First-principles data

C10H4N2S2 in P-1, +1% biaxial strain in the (010) plane
functional: DFT (LDA)
hole mass (harmonic mean over directions): 2.094 m_e